First-principles data

- gas-phase dissociative electron attachment e⁻ + BMe(NEtMe) → B(NEtMe) + CH3⁻: r2SCAN-D4//ωB97X-D3(BJ) (remark: not checked against measurements) thermochemical threshold at 0 K 3.21 eV
- gas-phase ion-pair formation e⁻ + YEtCl2 → YEtCl⁺ (rearranged) + Cl⁻ + e⁻: ωB97M-V//ωB97X-D3(BJ) (remark: not checked against measurements) thermochemical threshold at 0 K 7.68 eV
- the gas-phase dissociative electron attachment e⁻ + SiH2(NH2)2 → SiH(NH2)2 + H⁻: CCSD(T)//ωB97X-D3(BJ) (remark: not checked against measurements) thermochemical threshold at 0 K 3.26 eV
- gas-phase electron-impact ion-pair formation Ge2H6 + e⁻ → GeH3⁺ + GeH3⁻ + e⁻: B2GP-PLYP-D3(BJ)//ωB97X-D3(BJ) (remark: not checked against measurements) thermochemical threshold at 0 K 9.39 eV
- the gas-phase dissociative electron attachment e⁻ + SrS → Sr + S⁻: B2GP-PLYP-D3(BJ)//ωB97X-D3(BJ) (remark: not checked against measurements) thermochemical threshold at 0 K 1.50 eV
- the gas-phase dissociative electron attachment e⁻ + GeH3(OSiMe3) → GeH3⁻ + OSiMe3: r2SCAN-D4//ωB97X-D3(BJ) (remark: not checked against measurements) thermochemical threshold at 0 K 2.59 eV
- the gas-phase ion-pair formation e⁻ + MoEtCl → MoEt⁺ (rearranged) + Cl⁻ + e⁻: CCSD(T)//ωB97X-D3(BJ) (remark: not checked against measurements) thermochemical threshold at 0 K 7.55 eV
- gas-phase dissociative ionization e⁻ + MgMe → Mg + CH3⁺ + 2 e⁻: B2GP-PLYP-D3(BJ)//ωB97X-D3(BJ) (remark: not checked against measurements) thermochemical threshold at 0 K 10.81 eV